one Ga atom on free-standing monolayer 1H-NbS2 with one S vacancy in the upper face, at the transition state for passing through by rev-vdW-DF2 → height above the sheet's mid-plane -0.62 Å, Bader charge of Ga 0.32 e, Hirshfeld moment of Ga 0.00 μB, net spin moment 0 μB, shortest Ga-S distance 2.17 Å, shortest Ga-Nb distance 2.45 Å
interstitial O at the coincidence interface of tetragonal MoSi2(110) with TiN(001), one solute atom per 1.06 nm², matched at 6:12 surface cells, rotated by 1.7°, TiN strained by 2.7% and -3.8% by r2SCAN meta-GGA (remark: not checked against measurements; an idealized interface, with no sites tried inside the TiN) → free-surface segregation energy from an interstitial site in bulk MoSi2 (negative if bound) (solute on the TiN fracture surface) -4.45 eV